[DFT-r2SCAN] Cu₃WO₆ (100) [Pa3̄, cubic]: ionization potential = 6.93 eV
[r2SCAN+rVV10] AuCd₇Sb₁₆ (231) [I222, orthorhombic]: γ_surf = 0.47 J/m²
[r2SCAN+U] rock-salt chromium nitride [Fm3̄m, cubic]: shear modulus = 198 GPa, modulus of elasticity = 478 GPa [lab value: Young's modulus = 400 GPa (B1-NaCl)]
[DFT-r2SCAN] Sr₂(PO₄)I [P2₁/c, monoclinic]: calculated density = 4.13 g/cm³, formation energy with respect to competing phases = -25 meV/atom, cohesive energy per atom = 5.41 eV atom⁻¹